Computed values

Crystal, Symmetry, Theory, Calculated G₀W₀ quasiparticle gap to which the spectrum is aligned [eV], Calculated electronic energy gap Eg in the G0W0 approximation [eV]
Si2BP, P222_1, G₀W₀@r2SCAN, 0.68, 0.68